Calculated properties

Crystal  Symmetry  Case  Method  Remark  Result
isolated system of one neutral hydrogen atom and one neutral sulfur atom  -  lowest electronic state found, head-on collision, by centre-of-mass energy  scalar-relativistic MP2  not checked against measurements  minimum interatomic separation R_min in a collision at 1000 eV 0.1177 angstrom; minimum interatomic separation R_min in a collision at 3000 eV 0.0543 angstrom
amorphous In-Ga-Zn oxide (In:Ga:Zn = 4:2:3)  -  O atom (neighbours Ga at 1.80 Å (which has 4 O), In at 2.04 Å (5 O), In at 2.29 Å (6 O); 2.56 Å from the defect) at an O vacancy holding one H (charge -1; as H on metal; the missing O was bonded to 3 In; nearest metals In at 1.7 Å, In at 2.1 Å, In at 2.3 Å, Ga at 3.0 Å and Zn at 3.1 Å)  r2SCAN  such values missed their lab check; a learned potential made the glass; it may ionize in a larger cell; metals trap two of the electrons, and in HSE06 such forms are almost never as stable as charge +1  ¹⁷O NMR quadrupolar coupling parameter C_Q 5.60 MHz; electric-field-gradient (EFG) asymmetry η 0.33
β-Ga2O3  -  O-site As, on the O site with 4 Ga neighbours at a mean 2.01 Å, net spin 1 μB at charge +4 and 0 μB at charge +3  r2SCAN  it has rearranged away from the named sites; one charge is never the lowest (negative U); an unsure charge correction; one vibration describes it poorly; such values missed their lab check  HR factor, q = +4, starting at the q = +3 geometry 48; effective vibrational quantum ħΩ at charge +4 along the generalized coordinate Q between charge states +4 and +3 26 meV; HR factor, q = +3, starting at the q = +4 geometry 53; effective vibrational quantum ħΩ at charge +3 along the generalized coordinate Q between charge states +4 and +3 22 meV; spectral width of the emission at T = 0 K (e⁻ capture, initial q = +4) 0.40 eV
C  Fd-3m, No. 227  under a constant hydrostatic pressure of 4 GPa, in tension along [111], other stresses relaxed, stress and strain counted from the hydrostatic state  r2SCAN  -  stiffness of the softest long-wavelength acoustic mode at a tensile strain of 12.5% 81.1 GPa
(021)-oriented twin boundary within monoclinic ZrO2  -  -  r2SCAN  not checked against measurements; a lower structure may exist; may depend on the cell's size  excess energy of the grain boundary per unit area 1.441 J m-2; grain-boundary free volume per unit area 0.13 angstrom
amorphous In-Ga-Zn oxide (In:Ga:Zn = 1:2:1)  -  Zn atom (bonded to 4 O at 1.94 to 2.02 Å), defect-free, quenched sample 3  HSE06 on r²SCAN geometries  such values missed their lab check; a learned potential made the glass; the sign means little, as η is near 1  ⁶⁷Zn quadrupole coupling C_Q (eQV_zz/h) -16.4 MHz
amorphous Ga-Zn-O with Ga:Zn = 5:1  -  O atom (neighbours Ga at 1.85 Å (which has 3 O), Ga at 1.91 Å (5 O), Zn at 1.95 Å (4 O); 2.86 Å from the defect) at an O vacancy (charge +1; the missing O was bonded to 3 Ga; nearest metals Ga at 1.7 Å, Ga at 1.8 Å, Ga at 2.3 Å, Ga at 3.4 Å and Ga at 3.4 Å)  r2SCAN  not checked against measurements; a learned potential made the glass; this form is never the stable one in HSE06  oxygen-17 isotropic hyperfine coupling (HFC) -60.0 MHz; oxygen-17 principal hyperfine parameter A of smallest magnitude -45.5 MHz; intermediate-magnitude ¹⁷O A-tensor principal component -46.2 MHz; principal ¹⁷O hyperfine coupling constant of largest magnitude -88.2 MHz
amorphous In-Ga-Zn-O (In:Ga:Zn = 5:1:6)  -  O atom (neighbours Ga at 1.91 Å (which has 3 O), Zn at 1.96 Å (4 O), Zn at 2.02 Å (4 O), Zn at 2.05 Å (4 O); 2.48 Å from the defect) at an O vacancy (charge 0; the missing O was bonded to 1 In, 1 Ga and 2 Zn; nearest metals Ga at 1.5 Å, In at 2.0 Å, Zn at 2.1 Å, Zn at 2.8 Å and Zn at 2.9 Å), 1 eV broadening, energy scale calibrated to ZnO's measured peak  LAK with a full core hole on r²SCAN geometries  such values missed their lab check; a learned potential made the glass  O K-edge absorption onset at a cross section of 0.25 Mb 532.51 eV; O K-edge XAS centroid (528–548 eV) 538.51 eV; O K-edge XANES peak energy (peak 1 of 2) 536.0 eV; O K-edge XAS peak position (peak 2 of 2) 543.5 eV
amorphous In-Ga-Zn oxide (In:Ga:Zn = 4:1:1)  -  O atom (of a hydroxyl; neighbours Zn at 2.04 Å (which has 4 O), In at 2.15 Å (6 O), In at 2.18 Å (6 O); H at 1.023 Å; 1.02 Å from the defect) at interstitial H (charge -1; as a hydroxyl; nearest metals In at 2.4 Å, Zn at 2.6 Å, In at 2.8 Å, In at 2.8 Å and In at 3.1 Å)  LAK on r²SCAN geometries  such values missed their lab check; a learned potential made the glass; metals trap two of the electrons, and in HSE06 such forms are almost never as stable as charge +1; includes a lasting rearrangement of the glass  ¹⁷O NMR quadrupolar coupling parameter C_Q -3.86 MHz; electric-field-gradient (EFG) asymmetry η 0.46
O–H bond scission in adsorbed OH on Ru(0001) with an O precoverage of 7.9 × 10^14 cm⁻²  -  1.02 nm² cell  harmonic transition-state theory on optB88-vdW//rev-vdW-DF2  the same calculation in rev-vdW-DF2 missed its lab check on clean surfaces' barriers  log10(k_1/s⁻¹), forward step, T = 200 °C 0.1; log10(k_1/s⁻¹), forward step, T = 300 °C 2.3; log10(k_1/s⁻¹), forward step, T = 400 °C 3.9; log₁₀(k_−1/s⁻¹), reverse step, per site with θ = 1 for each reacting adsorbate, T = 300 °C 3.4
4H-SiC  -  Si-site W, on the 2a site with 4 C neighbours at a mean 1.88 Å  DD-RSH-CAM  -  highest stable defect charge state 2 e
wurtzite InN  -  In-site C  DD-RSH-CAM + a hydrogenic model with r²SCAN's band mass  an unsure finite-size correction; this method missed its lab check  (+/0) thermodynamic transition level above the valence band edge 0.68 eV; donor ionization energy (+/0) 0.00 eV
non-crystalline Si3N4 with 4.3 surface NH2 and 4.3 surface NH per square nanometer  -  reaction [C5H9O2]* + HfCl4 → Cl* + [C5H9O2]HfCl3 at a full inhibitor layer of pivalic acid (bound by tBuCOOH + NH2* → C5H9O2* + NH3; 3.4 per nm²), 1.16 nm² cell, gas at 10 Pa  transition-state theory on r²SCAN+rVV10  not checked against measurements; from a constrained structure, not a true saddle; its edge-sharing tetrahedra may be unusually reactive; one patch of a glass that a learned potential made; the final products' energy is unknown; the slab has a lower form; with estimated vibrations  log10(r_net / s⁻¹) per site at 150 °C, competing reactions neglected -42.2; log10(r_net / s⁻¹) per site at 250 °C, competing reactions neglected -34.5; log10(r_net / s⁻¹) per site at 350 °C, competing reactions neglected -29.2
OH on CoSi2(110) with mixed Co/Si termination  -  1.21 nm² cell  RPBE//rev-vdW-DF2  not checked against measurements; the surface itself rearranges; may be far too high, as forms that rebuild the surface were set aside  integral formation energy per adsorbate at 14.0 nm⁻², H2O(g)/H2(g) references -0.31 eV
amorphous In-Zn oxide (In:Zn = 1:5)  -  Zn atom (bonded to 5 O at 2.01 to 2.33 Å), defect-free, quenched sample 2  LAK on r²SCAN geometries  such values missed their lab check; a learned potential made the glass  ⁶⁷Zn quadrupole coupling C_Q (eQV_zz/h) -11.4 MHz
YPd2Sn  Fm-3m  r2SCAN structure  LAK + Boltzmann transport with a constant relaxation time  the same calculation in r2SCAN missed its lab check on Hall coefficients for a constant mean free path; the lattice has imaginary phonons at 295 K in one or more functionals  initial slope dρ_H/dB of the ordinary Hall resistivity at 295 K (negative if electron-like) 3.97 ×10⁻¹⁰ m³/C